Calculated properties

We ran r2SCAN on monoclinic Pd$_3$Sn$_2$Ge (No. 11) and found that its orbital-resolved DOS at E$_F$ for Pd 4d (eV⁻¹ per Pd atom) is 0.18, its orbital-resolved DOS at E$_F$ for Sn 5s (eV⁻¹ per Sn atom) is 0.099, its orbital-resolved DOS at E$_F$ for Sn 5p (eV⁻¹ per Sn atom) is 0.27, its orbital-resolved DOS at E$_F$ for Ge 4s (eV⁻¹ per Ge atom) is 0.059 and its orbital-resolved DOS at E$_F$ for Ge 4p (eV⁻¹ per Ge atom) is 0.39.
We ran r2SCAN on Nb4SnC2Sb (P-6m2) and found that its orbital-resolved DOS at E$_F$ for Nb 4d (eV⁻¹ per Nb atom) is 0.83, its orbital-resolved DOS at E$_F$ for Sn 5s (eV⁻¹ per Sn atom) is 0.038, its orbital-resolved DOS at E$_F$ for Sn 5p (eV⁻¹ per Sn atom) is 0.23, its orbital-resolved DOS at E$_F$ for C 2p (eV⁻¹ per C atom) is 0.092, its orbital-resolved DOS at E$_F$ for Sb 5s (eV⁻¹ per Sb atom) is 0.031 and its orbital-resolved DOS at E$_F$ for Sb 5p (eV⁻¹ per Sb atom) is 0.30.
We ran r2SCAN on orthorhombic Ti$_4$MnGa$_3$ (No. 25) and found that its orbital-resolved DOS at E$_F$ for Ti 3d (eV⁻¹ per Ti atom) is 0.97, its orbital-resolved DOS at E$_F$ for Mn 3d (eV⁻¹ per Mn atom) is 0.59, its orbital-resolved DOS at E$_F$ for Ga 4s (eV⁻¹ per Ga atom) is 0.013 and its orbital-resolved DOS at E$_F$ for Ga 4p (eV⁻¹ per Ga atom) is 0.17.
We ran r2SCAN on Li3PmBi2 (P-3m1) and found that its orbital-resolved DOS at E$_F$ for Pm 5d (eV⁻¹ per Pm atom) is 0.10, its orbital-resolved DOS at E$_F$ for Bi 6s (eV⁻¹ per Bi atom) is 0.00 and its orbital-resolved DOS at E$_F$ for Bi 6p (eV⁻¹ per Bi atom) is 0.019.
When La6AuSi2 (Immm) is calculated with r2SCAN, the orbital-resolved DOS at E$_F$ for La 5d (eV⁻¹ per La atom) is 1.01, the orbital-resolved DOS at E$_F$ for La 4f (eV⁻¹ per La atom) is 0.090, the orbital-resolved DOS at E$_F$ for Au 5d (eV⁻¹ per Au atom) is 0.16 and the orbital-resolved DOS at E$_F$ for Si 3p (eV⁻¹ per Si atom) is 0.20.
We ran r2SCAN on hexagonal Nb$_2$RhGa$_3$ (No. 194) and found that its orbital-resolved DOS at E$_F$ for Nb 4d (eV⁻¹ per Nb atom) is 0.80, its orbital-resolved DOS at E$_F$ for Rh 4d (eV⁻¹ per Rh atom) is 0.65, its orbital-resolved DOS at E$_F$ for Ga 4s (eV⁻¹ per Ga atom) is 0.009 and its orbital-resolved DOS at E$_F$ for Ga 4p (eV⁻¹ per Ga atom) is 0.16.
We ran r2SCAN on orthorhombic Ca$_3$Sn$_{13}$ (No. 38) and found that its orbital-resolved DOS at E$_F$ for Ca 3d (eV⁻¹ per Ca atom) is 0.26, its orbital-resolved DOS at E$_F$ for Sn 5s (eV⁻¹ per Sn atom) is 0.069 and its orbital-resolved DOS at E$_F$ for Sn 5p (eV⁻¹ per Sn atom) is 0.34.
When tetragonal HfFeIr$_4$Zn$_2$ (No. 123) is calculated with r2SCAN, the orbital-resolved DOS at E$_F$ for Hf 5d (eV⁻¹ per Hf atom) is 0.13, the orbital-resolved DOS at E$_F$ for Fe 3d (eV⁻¹ per Fe atom) is 0.13, the orbital-resolved DOS at E$_F$ for Ir 5d (eV⁻¹ per Ir atom) is 0.24 and the orbital-resolved DOS at E$_F$ for Zn 3d (eV⁻¹ per Zn atom) is 0.008.
When rhombohedral Co$_2$PtSn$_4$ (No. 166) is calculated with r2SCAN, the orbital-resolved DOS at E$_F$ for Co 3d (eV⁻¹ per Co atom) is 1.01, the orbital-resolved DOS at E$_F$ for Pt 5d (eV⁻¹ per Pt atom) is 0.26, the orbital-resolved DOS at E$_F$ for Sn 5s (eV⁻¹ per Sn atom) is 0.047 and the orbital-resolved DOS at E$_F$ for Sn 5p (eV⁻¹ per Sn atom) is 0.24.
We ran r2SCAN on orthorhombic Ni$_6$Cu$_5$Ga (No. 71) and found that its orbital-resolved DOS at E$_F$ for Ni 3d (eV⁻¹ per Ni atom) is 0.85, its orbital-resolved DOS at E$_F$ for Cu 3d (eV⁻¹ per Cu atom) is 0.20, its orbital-resolved DOS at E$_F$ for Ga 4s (eV⁻¹ per Ga atom) is 0.089 and its orbital-resolved DOS at E$_F$ for Ga 4p (eV⁻¹ per Ga atom) is 0.20.
We ran r2SCAN on MgNi4P2 (P42/mnm) and found that its orbital-resolved DOS at E$_F$ for Ni 3d (eV⁻¹ per Ni atom) is 0.52 and its orbital-resolved DOS at E$_F$ for P 3p (eV⁻¹ per P atom) is 0.37.
We ran r2SCAN on tetragonal Y$_4$Pd$_{15}$Sb (No. 123) and found that its orbital-resolved DOS at E$_F$ for Y 4d (eV⁻¹ per Y atom) is 0.26, its orbital-resolved DOS at E$_F$ for Pd 4d (eV⁻¹ per Pd atom) is 0.11, its orbital-resolved DOS at E$_F$ for Sb 5s (eV⁻¹ per Sb atom) is 0.025 and its orbital-resolved DOS at E$_F$ for Sb 5p (eV⁻¹ per Sb atom) is 0.38.
We ran r²SCAN+rVV10 on rhombohedral Sr$_3$Y$_3$MgTe$_8$ (No. 166) and found that its orbital-resolved DOS at E$_F$ for Sr 4d (eV⁻¹ per Sr atom) is 0.31, its orbital-resolved DOS at E$_F$ for Y 4d (eV⁻¹ per Y atom) is 0.74, its orbital-resolved DOS at E$_F$ for Te 5s (eV⁻¹ per Te atom) is 0.001 and its orbital-resolved DOS at E$_F$ for Te 5p (eV⁻¹ per Te atom) is 0.028.
When tetragonal Sc$_3$HfZn$_4$ (No. 123) is calculated with r2SCAN, the orbital-resolved DOS at E$_F$ for Sc 3d (eV⁻¹ per Sc atom) is 1.30, the orbital-resolved DOS at E$_F$ for Hf 5d (eV⁻¹ per Hf atom) is 1.26 and the orbital-resolved DOS at E$_F$ for Zn 3d (eV⁻¹ per Zn atom) is 0.022.
We ran r2SCAN on tetragonal Ca$_3$AgIn$_{12}$ (No. 123) and found that its orbital-resolved DOS at E$_F$ for Ca 3d (eV⁻¹ per Ca atom) is 0.41, its orbital-resolved DOS at E$_F$ for Ag 4d (eV⁻¹ per Ag atom) is 0.060, its orbital-resolved DOS at E$_F$ for In 5s (eV⁻¹ per In atom) is 0.10 and its orbital-resolved DOS at E$_F$ for In 5p (eV⁻¹ per In atom) is 0.34.
We ran r2SCAN on trigonal Ra$_3$Ni$_2$H$_{12}$ (No. 164) and found that its orbital-resolved DOS at E$_F$ for Ra 6d (eV⁻¹ per Ra atom) is 0.16, its orbital-resolved DOS at E$_F$ for Ni 3d (eV⁻¹ per Ni atom) is 0.20 and its orbital-resolved DOS at E$_F$ for H 1s (eV⁻¹ per H atom) is 0.028.
When orthorhombic BiMn$_2$Se$_4$ (No. 63) is calculated with r2SCAN, the orbital-resolved DOS at E$_F$ for Bi 6s (eV⁻¹ per Bi atom) is 0.017, the orbital-resolved DOS at E$_F$ for Bi 6p (eV⁻¹ per Bi atom) is 0.077, the orbital-resolved DOS at E$_F$ for Mn 3d (eV⁻¹ per Mn atom) is 0.22 and the orbital-resolved DOS at E$_F$ for Se 4p (eV⁻¹ per Se atom) is 0.36.
We ran r2SCAN on monoclinic Ca$_2$Ir$_2$Sn (No. 15) and found that its orbital-resolved DOS at E$_F$ for Ca 3d (eV⁻¹ per Ca atom) is 0.078, its orbital-resolved DOS at E$_F$ for Ir 5d (eV⁻¹ per Ir atom) is 0.15, its orbital-resolved DOS at E$_F$ for Sn 5s (eV⁻¹ per Sn atom) is 0.010 and its orbital-resolved DOS at E$_F$ for Sn 5p (eV⁻¹ per Sn atom) is 0.23.
We ran r2SCAN on monoclinic Hf$_2$NiPd (No. 12) and found that its orbital-resolved DOS at E$_F$ for Hf 5d (eV⁻¹ per Hf atom) is 0.68, its orbital-resolved DOS at E$_F$ for Ni 3d (eV⁻¹ per Ni atom) is 0.23 and its orbital-resolved DOS at E$_F$ for Pd 4d (eV⁻¹ per Pd atom) is 0.10.
When VSe3 (P21/m) is calculated with r²SCAN+rVV10, the orbital-resolved DOS at E$_F$ for V 3d (eV⁻¹ per V atom) is 0.47 and the orbital-resolved DOS at E$_F$ for Se 4p (eV⁻¹ per Se atom) is 0.11.
When BiHgN (C2/m) is calculated with r²SCAN+rVV10, the orbital-resolved DOS at E$_F$ for Bi 6s (eV⁻¹ per Bi atom) is 0.002, the orbital-resolved DOS at E$_F$ for Bi 6p (eV⁻¹ per Bi atom) is 0.076, the orbital-resolved DOS at E$_F$ for Hg 5d (eV⁻¹ per Hg atom) is 0.004 and the orbital-resolved DOS at E$_F$ for N 2p (eV⁻¹ per N atom) is 0.003.
When monoclinic La$_2$AgSn$_2$ (No. 12) is calculated with r2SCAN, the orbital-resolved DOS at E$_F$ for La 5d (eV⁻¹ per La atom) is 0.56, the orbital-resolved DOS at E$_F$ for La 4f (eV⁻¹ per La atom) is 0.062, the orbital-resolved DOS at E$_F$ for Ag 4d (eV⁻¹ per Ag atom) is 0.037, the orbital-resolved DOS at E$_F$ for Sn 5s (eV⁻¹ per Sn atom) is 0.015 and the orbital-resolved DOS at E$_F$ for Sn 5p (eV⁻¹ per Sn atom) is 0.18.
We ran r²SCAN+rVV10 on orthorhombic CuInPoSe (No. 24) and found that its orbital-resolved DOS at E$_F$ for Cu 3d (eV⁻¹ per Cu atom) is 0.005, its orbital-resolved DOS at E$_F$ for In 5s (eV⁻¹ per In atom) is 0.00, its orbital-resolved DOS at E$_F$ for In 5p (eV⁻¹ per In atom) is 0.00, its orbital-resolved DOS at E$_F$ for Po 6p (eV⁻¹ per Po atom) is 0.007 and its orbital-resolved DOS at E$_F$ for Se 4p (eV⁻¹ per Se atom) is 0.004.
When orthorhombic Sc$_6$Rh$_2$Ag (No. 71) is calculated with r2SCAN, the orbital-resolved DOS at E$_F$ for Sc 3d (eV⁻¹ per Sc atom) is 1.15, the orbital-resolved DOS at E$_F$ for Rh 4d (eV⁻¹ per Rh atom) is 0.22 and the orbital-resolved DOS at E$_F$ for Ag 4d (eV⁻¹ per Ag atom) is 0.089.
When IrPd7Pt4 (P-3m1) is calculated with r2SCAN, the orbital-resolved DOS at E$_F$ for Ir 5d (eV⁻¹ per Ir atom) is 1.58, the orbital-resolved DOS at E$_F$ for Pd 4d (eV⁻¹ per Pd atom) is 1.46 and the orbital-resolved DOS at E$_F$ for Pt 5d (eV⁻¹ per Pt atom) is 1.44.
When HfNb4Mo5 (P4/mmm) is calculated with r2SCAN, the orbital-resolved DOS at E$_F$ for Hf 5d (eV⁻¹ per Hf atom) is 0.69, the orbital-resolved DOS at E$_F$ for Nb 4d (eV⁻¹ per Nb atom) is 0.47 and the orbital-resolved DOS at E$_F$ for Mo 4d (eV⁻¹ per Mo atom) is 0.81.
When FePt2Cu (Pmmm) is calculated with r2SCAN, the orbital-resolved DOS at E$_F$ for Fe 3d (eV⁻¹ per Fe atom) is 0.76, the orbital-resolved DOS at E$_F$ for Pt 5d (eV⁻¹ per Pt atom) is 0.27 and the orbital-resolved DOS at E$_F$ for Cu 3d (eV⁻¹ per Cu atom) is 0.15.
When tetragonal VRh$_4$Al$_5$ (No. 123) is calculated with r2SCAN, the orbital-resolved DOS at E$_F$ for V 3d (eV⁻¹ per V atom) is 1.23, the orbital-resolved DOS at E$_F$ for Rh 4d (eV⁻¹ per Rh atom) is 0.27 and the orbital-resolved DOS at E$_F$ for Al 3p (eV⁻¹ per Al atom) is 0.14.
We ran r2SCAN on Ti3Ta2Rh (Cmmm) and found that its orbital-resolved DOS at E$_F$ for Ti 3d (eV⁻¹ per Ti atom) is 1.06, its orbital-resolved DOS at E$_F$ for Ta 5d (eV⁻¹ per Ta atom) is 1.01 and its orbital-resolved DOS at E$_F$ for Rh 4d (eV⁻¹ per Rh atom) is 0.25.
When Zr6TiRh5 (Immm) is calculated with r2SCAN, the orbital-resolved DOS at E$_F$ for Zr 4d (eV⁻¹ per Zr atom) is 0.79, the orbital-resolved DOS at E$_F$ for Ti 3d (eV⁻¹ per Ti atom) is 0.63 and the orbital-resolved DOS at E$_F$ for Rh 4d (eV⁻¹ per Rh atom) is 0.60.
When CrPdAu6 (P4/mmm) is calculated with r2SCAN, the orbital-resolved DOS at E$_F$ for Cr 3d (eV⁻¹ per Cr atom) is 0.34, the orbital-resolved DOS at E$_F$ for Pd 4d (eV⁻¹ per Pd atom) is 0.20 and the orbital-resolved DOS at E$_F$ for Au 5d (eV⁻¹ per Au atom) is 0.11.
We ran r2SCAN on monoclinic Zr$_3$Zn$_4$Ga$_2$ (No. 12) and found that its orbital-resolved DOS at E$_F$ for Zr 4d (eV⁻¹ per Zr atom) is 0.87, its orbital-resolved DOS at E$_F$ for Zn 3d (eV⁻¹ per Zn atom) is 0.015, its orbital-resolved DOS at E$_F$ for Ga 4s (eV⁻¹ per Ga atom) is 0.006 and its orbital-resolved DOS at E$_F$ for Ga 4p (eV⁻¹ per Ga atom) is 0.14.